When a (110)-oriented surface of CoCuTi2 in P4mm (4.3 Å film) is calculated with r2SCAN+rVV10, the DOS within ~0.2 eV of EF is 0.924 states/eV per atom and the max. atomic spin moment ms is 1.312 Bohr magnetons. We ran DFT-HSE06 on the (101) surface of Nb5Mo4Fe in P4/mmm (9.3 Å film) (remark: doubtful) and found that its DOS within ~0.2 eV of EF is 0.549 states/eV per atom and its max. atomic spin moment ms is 2.831 Bohr magnetons. When Au4Cu in I4/mmm is calculated with EV93, the DOS within ~0.2 eV of EF is 0.273 states/eV per atom. When a (010)-oriented surface of CLaSc in Pmmn (9.2 Å film) is calculated with vdW-DF3-opt1, the DOS within ~0.2 eV of EF is 1.037 states/eV per atom. When Mg2RhSi in P63/mmc is calculated with DFT-HSE06, the DOS within ~0.2 eV of EF is 0.181 states/eV per atom. When the (10-10) surface of Ti3N in R-3c (4.4 Å film) is calculated with DFT-HSE06, the DOS within ~0.2 eV of EF is 0.509 states/eV per atom. We ran DFT-PBEsol on a (10-10)-oriented surface of CMo2Pt in P-3m1 (5.0 Å film) (remark: doubtful) and found that its DOS within ~0.2 eV of EF is 0.793 states/eV per atom. When Nb2Ru3Ti in P4/mmm is calculated with HISS, the DOS within ~0.2 eV of EF is 0.693 states/eV per atom. We ran DFT-r2SCAN on a (11-20)-oriented surface of Al4Cu2Fe in R-3m (10.2 Å film) and found that its DOS within ~0.2 eV of EF is 0.417 states/eV per atom, its degree of spin polarisation around EF is -8.61 % and its max. atomic spin moment ms is 2.270 Bohr magnetons. When the (0001) surface of Mg2PtAl in P63/mmc (12.9 Å film) is calculated with HSE12, the DOS within ~0.2 eV of EF is 0.231 states/eV per atom. We ran DFT-HSE06 on a (001)-oriented surface of Cu2NiSn4 in C2/m (10.3 Å film) and found that its DOS within ~0.2 eV of EF is 0.301 states/eV per atom. We ran DFT-r2SCAN on a (10-10)-oriented surface of Ga3Ge2Mg3Pt in P-62m (11.7 Å film) and found that its DOS within ~0.2 eV of EF is 0.217 states/eV per atom. When a (110)-oriented surface of Hf2RhZn in P4/mmm (7.0 Å film) is calculated with r2SCAN+rVV10+SOC, the DOS within ~0.2 eV of EF is 0.665 states/eV per atom. When a (11-20)-oriented surface of F6NbZn in P312 (7.5 Å film) is calculated with DFT-HSE06, the DOS within ~0.2 eV of EF is 0.608 states/eV per atom. We ran r2SCAN+SOC on ordered NbW0.5Mo0.5C2 in P3m1 and found that its DOS within ~0.2 eV of EF is 0.430 states/eV per atom. We ran DFT-r2SCAN on a (0001)-oriented slab of Nb5Ta2 (about 13 Å thick ({111} on the underlying cubic axes), with Mo for the outermost Ta) and found that its DOS within ~0.2 eV of EF is 1.186 states/eV per atom. We ran HSE12s on the (11-20) surface of TaCoNiSi3 in R3m (5.8 Å film) and found that its DOS within ~0.2 eV of EF is 0.293 states/eV per atom. We ran optB88-vdW on a (110)-oriented surface of Hf4MoPd in P4/mmm (7.0 Å film) and found that its DOS within ~0.2 eV of EF is 1.059 states/eV per atom. We ran DFT-r2SCAN on Al3PtTi2 in Cmmm and found that its DOS within ~0.2 eV of EF is 0.613 states/eV per atom. We ran HSE12 on a (110)-oriented slab of ordered W0.5Mo0.5Ge2 (about 9 Å thick, with V for the outermost Mo) and found that its DOS within ~0.2 eV of EF is 0.253 states/eV per atom, its degree of spin polarisation around EF is -31.73 % and its max. atomic spin moment ms is 2.661 Bohr magnetons. When a (0001)-oriented surface of Au3V in P6_3/mmc (4.6 Å film) is calculated with DFT-PBEsol (remark: not the ground state), the DOS within ~0.2 eV of EF is 1.216 states/eV per atom, the degree of spin polarisation around EF is 68.43 % and the max. atomic spin moment ms is 2.283 Bohr magnetons. When a (110)-oriented surface of PPd2 in Cmc2_1 (7.9 Å film) is calculated with DFT-r2SCAN, the DOS within ~0.2 eV of EF is 0.487 states/eV per atom. We ran EV93 on the (101) surface of Nb5IrRh4 in P4/mmm (5.6 Å film) and found that its DOS within ~0.2 eV of EF is 1.056 states/eV per atom. When the (001) surface of PuPt in Cmcm (12.7 Å film) is calculated with DFT (LDA), the DOS within ~0.2 eV of EF is 4.229 states/eV per atom, the degree of spin polarisation around EF is 88.09 % and the max. atomic spin moment ms is 4.981 Bohr magnetons. When a (11-20)-oriented surface of GaLa2Te in R-3m (4.3 Å film) is calculated with DFT-r2SCAN (remark: doubtful), the DOS within ~0.2 eV of EF is 0.960 states/eV per atom. We ran r2SCAN+SOC on a (10-10)-oriented surface of Ga3Ir2RhZr3 in P-62m (18.6 Å film) (remark: doubtful) and found that its DOS within ~0.2 eV of EF is 0.559 states/eV per atom. We ran DFT-r2SCAN on the (001) surface of CaRu4Sn6 in I-42m (4.9 Å film) (remark: doubtful) and found that its DOS within ~0.2 eV of EF is 0.972 states/eV per atom. We ran DFT (LDA) on a (100)-oriented surface of Ca6GaZn in I4/mmm (13.1 Å film) and found that its DOS within ~0.2 eV of EF is 0.960 states/eV per atom. We ran r2SCAN-L on a (110)-oriented surface of NbNi2Zn3 in P4/mmm (8.1 Å film) and found that its DOS within ~0.2 eV of EF is 0.600 states/eV per atom. When Co3Mo in Pmmn is calculated with optB88-vdW, the DOS within ~0.2 eV of EF is 0.951 states/eV per atom, the degree of spin polarisation around EF is -8.75 % and the max. atomic spin moment ms is 0.686 Bohr magnetons. When a (010)-oriented slab of LaNi2Zn5 (about 7 Å thick (on the ordered crystal's own axes), with Cd for the outermost Zn) is calculated with DFT-PBEsol (remark: doubtful), the DOS within ~0.2 eV of EF is 0.594 states/eV per atom. When the (110) surface of Sr3CaZn2 in P4/mmm (8.2 Å film) is calculated with DFT-r2SCAN (remark: doubtful), the DOS within ~0.2 eV of EF is 0.940 states/eV per atom.